Calculated properties

a Ta$_2$MoCo$_9$(0001) slab (P$\bar{3}$m1) (film 18.6 angstroms in thickness) was studied in OFR2 (remark: doubtful: it includes the strain energy of another functional's geometry), where its surface energy per unit area equals 2.94 J m-2.
a Sc$_6$As$_2$S(010) slab (C2/m) (film 5.6 angstroms in thickness) was studied in HSE06 hybrid DFT, where its E$_{vac}$ − E$_F$ equals 3.44 eV.